Calculated properties

Mg2TiIr5B2 (space group P4/mbm), Pt_{Ir} (4-fold site), substituted fraction x = 1/20 / DFT (r2SCAN) / unit-cell edge length a 9.468 Å / cell parameter along the c axis 2.947 Å / doped-site bond distance d_avg, averaged over the 4 nearest neighbours 2.262 Å / relative change in volume per atom 0.237 %
RbFe2Te3 (space group C222_1) / DFT (r2SCAN) / unit-cell edge length a 10.31 Å / lattice parameter b 12.68 Å / cell parameter along the c axis 6.068 Å
FePtCu2 (space group P4mm) / DFT (PBEsol) / unit-cell edge length a 2.675 Å / cell parameter along the c axis 6.931 Å
GeSi5 (space group Cc), P substituting for Si (site 3 of 5), 1 in 60 / DFT (r2SCAN) (remark: doubtful: the k-mesh, or the interpolation on it, may be too coarse) / unit-cell edge length a 6.680 Å / lattice parameter b 11.65 Å / cell parameter along the c axis 6.681 Å
Hf2As (space group P-62m) / DFT (r2SCAN) / unit-cell edge length a 7.251 Å / cell parameter along the c axis 3.765 Å / density 12.55 g cm⁻³ / average nearest-neighbor distance ⟨d_NN⟩ 2.747 Å / shortest interatomic distance 2.642 Å
CoAu5In2 (space group Pm) / DFT (PBEsol) / unit-cell edge length a 4.949 Å / lattice parameter b 4.627 Å / cell parameter along the c axis 5.962 Å / density 15.49 g cm⁻³ / average nearest-neighbor distance ⟨d_NN⟩ 2.812 Å / mean separation ⟨d⟩ between indium and its 12 closest neighbors 2.894 Å
PdSe (space group P42/mmc) / DFT (r2SCAN) / unit-cell edge length a 3.674 Å / cell parameter along the c axis 6.482 Å
TiS3 (space group P2_1/m), Ca_{Ti}, substituted fraction x = 1/8 / r2SCAN+rVV10 / unit-cell edge length a 5.031 Å / lattice parameter b 3.449 Å / cell parameter along the c axis 9.070 Å / doped-site bond distance d_avg, averaged over the 8 nearest neighbours 2.836 Å / relative change in volume per atom 5.046 %
InGa4P4As (space group Imm2), Sn substituting for Ga (site 3 of 4), 1 in 12 / DFT (r2SCAN) / unit-cell edge length a 4.006 Å / lattice parameter b 3.963 Å / cell parameter along the c axis 28.13 Å / doped-site bond distance d_avg, averaged over the 4 nearest neighbours 2.602 Å / relative change in volume per atom 2.529 %
Mg2MoPd9 (space group P4/mmm), Zn_{Mg}, substituted fraction x = 1/8 / DFT (r2SCAN) / unit-cell edge length a 3.899 Å / cell parameter along the c axis 11.86 Å / doped-site bond distance d_avg, averaged over the 12 nearest neighbours 2.768 Å / relative change in volume per atom -0.344 %
Mg2Cd4S3Se3 (space group P3m1), Te_{Se} (next to 4 Cd), substituted fraction x = 1/12 / DFT (r2SCAN) / unit-cell edge length a 4.220 Å / cell parameter along the c axis 20.58 Å / doped-site bond distance d_avg, averaged over the 4 nearest neighbours 2.764 Å / relative change in volume per atom 0.909 %
Al7SiP6As2 (space group Imm2), intermediate pair / DFT (r2SCAN) / unit-cell edge length a 7.828 Å / lattice parameter b 7.836 Å / cell parameter along the c axis 21.70 Å / minimum distance between the two silicon atoms 5.363 Å
MnNi2Ga3 (space group P4/mmm) / DFT (r2SCAN) / unit-cell edge length a 2.819 Å / cell parameter along the c axis 9.540 Å / density 8.356 g cm⁻³ / average nearest-neighbor distance ⟨d_NN⟩ 2.520 Å / shortest interatomic distance 2.478 Å
c-BAs, Co_{B}, substituted fraction x = 1/27 / DFT (r2SCAN) / unit-cell edge length a 4.807 Å / doped-site bond distance d_avg, averaged over the 4 nearest neighbours 2.216 Å / relative change in volume per atom 1.442 %
Zr3CrSe6 (space group R-3), Bi substituting for Zr (site 2 of 2), 1 in 9 / DFT (r2SCAN) / unit-cell edge length a 6.606 Å / cell parameter along the c axis 19.16 Å / doped-site bond distance d_avg, averaged over the 6 nearest neighbours 2.886 Å / relative change in volume per atom 3.479 %
YB6 (space group Pm-3m), Ti_{Y}, substituted fraction x = 1/8 / DFT (PBEsol) / unit-cell edge length a 4.078 Å / doped-site bond distance d_avg, averaged over the 24 nearest neighbours 3.065 Å / relative change in volume per atom 0.202 %